First-principles data

According to PET-OMat-S (machine-learned potential), AgSn2Se3 (space group #71) has a K0 of 53 GPa.

According to r²SCAN, the (100) surface of Rb2UO4 (space group I4/mmm) (4.3 Å film) has a calculated E_gap of 2.15 eV.

At the HSE level, a neutral C interstitial in Y5CN4 (space group R-3m) (30-atom cell, from the pure elements) (remark: doubtful: it includes the strain energy of another functional's geometry) shows an E_form of -1.96 eV.

At the r2SCAN+rVV10 level, Li substituting for Pd in Sr6PdNi (space group P-31c) (1 in 4) shows an energy of substitution of 1.64 eV.

At the GGA-PBEsol level, Ni substituting for Mn in YMn3Al4O12 (space group Im-3) (1 in 6) (remark: not the ground state; doubtful: the moment doesn't fit the electron count, so bands are partly filled on this k-mesh) shows a calculated largest energy gap near the Fermi level of 1.127 eV and a calculated E_gap (HOMO-LUMO) of 0.000 eV.

According to HSE, a (100)-oriented MgPb2SSe2 surface (space group #44) (slab thickness = 6.1 Å) has a calculated minimum direct band gap of 0.329 eV.

At the r²SCAN level, Pd7Au6Sn3 (space group #123) shows a unit cell dimension a of 4.025 angstrom and a c-axis length of 16.64 angstrom.

At the r²SCAN level, the point defect Au_Sc⁰ in MgScAu2Si2 (space group #187) (24-atom supercell, referenced to the pure elements) shows an E_form of 3.32 eV.